compound & space group & system & theory & remark & result & measured \\
\hline
YNbO4 & I41/amd & - & MGGAC & - & directionally averaged hole effective mass (harmonic mean) 1.561 m_e & - \\
monoclinic Lu$_2$ScAlO$_6$ & C2/m & [010] axis strained uniaxially by +3% & r2SCAN+D3(BJ)-ATM & - & directionally averaged hole effective mass (harmonic mean) 1.415 m_e & - \\
cubic CaSiO$_3$ perovskite & Pm$\bar{3}$m & - & AM05 & - & directionally averaged hole effective mass (harmonic mean) 0.863 m_e & - \\
monoclinic IrN$_2$ & P2$_1$/c & -2.25% (100) biaxial strain & TM & doubtful & directionally averaged hole effective mass (harmonic mean) 0.426 m_e & - \\
cubic ordered NbCoSi$_{0.25}$Ge$_{0.75}$ & P$\bar{4}$3m & lattice parameters set to V$_4$Co$_4$SiGe$_3$ values & DFT (PBEsol) & - & directionally averaged hole effective mass (harmonic mean) 0.512 m_e & - \\
Ba2CuAg3O4 & C2/m & +2.4% biaxial strain in the (001) plane & DFT (PBEsol) & - & directionally averaged hole effective mass (harmonic mean) 0.696 m_e; ΔE vs. the undeformed cell 5.745 meV atom⁻¹; mean in-plane stress σ$_∥$ (positive = tensile) 2.326 GPa & - \\
Mg3P2O8 & Cmce & - & DFT (PBEsol) & doubtful & directionally averaged hole effective mass (harmonic mean) 2.646 m_e & - \\
pyrite-type TiO2 & Pa-3 & - & DFT (r2SCAN) & - & directionally averaged hole effective mass (harmonic mean) 0.800 m_e; median energy of optical excitations 4.550 eV & TiO2 (anatase, I41/amd): hole mass = 0.8 m_e \\
tetragonal Mg$_2$CuAlSe$_4$ & I$\bar{4}$2m & - & SCAN & - & directionally averaged hole effective mass (harmonic mean) 0.956 m_e & - \\
cubic KBaHgBi & F$\bar{4}$3m & - & TPSS & - & directionally averaged hole effective mass (harmonic mean) 0.450 m_e & - \\
monoclinic MgGeAl$_2$In$_2$O$_8$ & Cm & - & GAM & - & directionally averaged hole effective mass (harmonic mean) 1.717 m_e & - \\
wolframite-type ScTaO$_4$ & - & [010] axis strained uniaxially by +2.4% & SCAN & doubtful & directionally averaged hole effective mass (harmonic mean) 1.816 m_e & - \\
hexagonal NbCl$_5$ & P6$_3$/mmc & - & MS0 & doubtful & directionally averaged hole effective mass (harmonic mean) 5.345 m_e & - \\
rhombohedral La$_2$OSeF$_2$ & R$\bar{3}$m & 8 GPa & DFT (PBEsol) & - & directionally averaged hole effective mass (harmonic mean) 1.188 m_e & - \\
rhombohedral Ag$_2$TeI$_6$ & R$\bar{3}$ & - & HSE06+D3 & doubtful & directionally averaged hole effective mass (harmonic mean) 0.775 m_e & - \\
orthorhombic Cu$_2$TiSe$_2$Te & Imm2 & +1.5% (001) biaxial strain & SCAN+rVV10 & - & directionally averaged hole effective mass (harmonic mean) 0.620 m_e & - \\
monoclinic MgGeO$_3$ & P2$_1$/m & 3 GPa & r2SCAN+D3(BJ) & doubtful & directionally averaged hole effective mass (harmonic mean) 4.165 m_e & - \\
alpha-GeSe & - & [010] axis strained uniaxially by +0.75% & r2SCAN+rVV10 & doubtful & directionally averaged hole effective mass (harmonic mean) 1.256 m_e & - \\
rhombohedral PbSrAsBr & R3m & - & DFT (LDA) & - & directionally averaged hole effective mass (harmonic mean) 0.546 m_e & - \\
rhombohedral ordered Mg$_{0.25}$Cd$_{0.25}$Zn$_{0.5}$S & R3m & - & DFT (r2SCAN) & - & directionally averaged hole effective mass (harmonic mean) 0.585 m_e & - \\
Rb3KCu2Sb2 & Pm & -1.2% uniaxial strain along [100] & DFT (PBEsol) & doubtful & directionally averaged hole effective mass (harmonic mean) 1.888 m_e & - \\
tetragonal YScTa$_2$O$_8$ & I$\bar{4}$ & - & DFT (r2SCAN) & doubtful & directionally averaged hole effective mass (harmonic mean) 1.939 m_e & - \\
trigonal GeBi$_4$STe$_6$ & P$\bar{3}$m1 & - & v2-sregTM & - & directionally averaged hole effective mass (harmonic mean) 0.218 m_e & - \\
tetragonal Cu$_6$TaVTe$_8$ & P$\bar{4}$m2 & +1% (110) biaxial strain & DFT (r2SCAN) & - & directionally averaged hole effective mass (harmonic mean) 0.436 m_e; ΔE vs. the undeformed cell 0.963 meV atom⁻¹; mean in-plane stress σ$_∥$ (positive = tensile) 0.675 GPa & - \\
tetragonal ordered Ba$_{0.5}$Sr$_{0.5}$Se$_{0.75}$Te$_{0.25}$ & I4/mmm & 2 GPa & DFT (r2SCAN) & - & directionally averaged hole effective mass (harmonic mean) 0.433 m_e & - \\
C7H11NO4 & P21 & at 2 GPa & r2SCAN+rVV10 & - & directionally averaged hole effective mass (harmonic mean) 2.586 m_e & - \\
orthorhombic Ba$_2$Ga$_2$O$_5$ & Imma & - & DFT (PBEsol) & doubtful & directionally averaged hole effective mass (harmonic mean) 1.919 m_e & - \\
Li9BiSb2 & Immm & +1.5% biaxial strain in the (001) plane, other dimensions held & DFT (PBEsol) & - & directionally averaged hole effective mass (harmonic mean) 0.262 m_e; ΔE vs. the undeformed cell 2.130 meV atom⁻¹; mean in-plane stress σ$_∥$ (positive = tensile) 1.255 GPa & - \\
rhombohedral F & R$\bar{3}$m & 8 GPa & vdW-DF2 & doubtful & directionally averaged hole effective mass (harmonic mean) 2.135 m_e & - \\
monoclinic Rb$_2$TiBr$_4$I$_2$ & C2/m & - & DFT (LDA) & - & directionally averaged hole effective mass (harmonic mean) 1.194 m_e & - \\
orthorhombic CaMgTi$_4$O$_{10}$ & Amm2 & - & DFT (PBEsol) & - & directionally averaged hole effective mass (harmonic mean) 2.233 m_e & - \\
Ba3SnS4 & P4/mmm & - & DFT (PBEsol) & - & directionally averaged hole effective mass (harmonic mean) 0.215 m_e & - \\